Calculated properties

ordered ZnS₀.₈Te₀.₂ (space group Imm2, No. 44) was studied in r2SCAN meta-GGA, where its transverse speed of sound in a polycrystal equals 2.696 km/s and its elastic Debye temperature equals 323.9 K.